First-principles data

We ran GGA-PBE on AlB2-type Ga2Ba and found that its density of states N(E) averaged over approximately E_F ± 0.2 eV is 0.673 states/eV per atom and its mean Fermi velocity ⟨v_F⟩ is 3.160 10⁵ m/s.
We ran GGA-PBEsol on RuHfSr2O6 [C2/m, #12] (+3% equibiaxial strain in (001)) and found that its density of states N(E) averaged over approximately E_F ± 0.2 eV is 0.280 states/eV per atom, its spin polarisation near the Fermi level is -96.83 %, its maximum spin magnetic moment on a single atom is 1.069 μB, its ΔE vs. the undeformed cell is 17.56 meV/atom and its avg. in-plane stress (+ = tension) is 7.441 GPa.
We ran vdW-DF-C09 on GeSe2 [P-3m1, #164] and found that its density of states N(E) averaged over approximately E_F ± 0.2 eV is 0.305 states/eV per atom and its mean Fermi velocity ⟨v_F⟩ is 4.209 10⁵ m/s.
We ran WC on Ti3CN2 [I4/mmm, #139] and found that its density of states N(E) averaged over approximately E_F ± 0.2 eV is 0.344 states/eV per atom.